Computed values

| compound | symmetry | case | theory | remark | result |
|---|---|---|---|---|---|
| orthorhombic CaTiO₃ (calcium titanium trioxide) | #74 | neutral Ti monovacancy, 40-atom cell | LDA+U | doubtful: the moment doesn't fit the electron count, so bands are partly filled on this k-mesh | net spin moment of the cell 3.828 μB; largest spin moment on one atom 0.575 μB |
| Sr2Zn3Ga4Si | P-4m2 | neutral Zn vacancy (5-fold site), 30-atom cell, from the pure elements | r2SCAN meta-GGA | - | defect formation energy 1.17 eV |
| triclinic TiMo₃Se₅Te₃ | #1 | neutral Mo monovacancy (site 1 of 3), 24-atom cell | rVV10 | - | density of states within about 0.4 eV of the Fermi level 0.713 states/eV per atom |
| LaAg2Zn | R-3m | - | r2SCAN+SOC | - | density of states within about 0.2 eV of the Fermi level 0.699 states/eV per atom; mean Fermi velocity 4.860 10⁵ m/s |
| monoclinic ordered GeSe₀.₇₅Te₀.₂₅ | #11 | nanosheet, 1 layer | r2SCAN meta-GGA | - | ionization potential 4.62 eV |
| monoclinic sodium thorium silver selenide Na₂ThAg₂Se₄ | #12 | (001) facet, 13.9 Å film | DFT (PBEsol) | - | electron affinity 2.57 eV |
| orthorhombic potassium lithium copper chloride KLiCu₂Cl₄ | #23 | (001) facet, 4.0 Å film | HISS | - | calculated smallest direct gap 5.027 eV |
| rhombohedral Cd₂SnSiO₆ | #146 | Sn-site Al, 1 in 4 | r2SCAN+D3(BJ) | - | net spin moment of the cell 1 μB; largest spin moment on one atom 0.092 μB |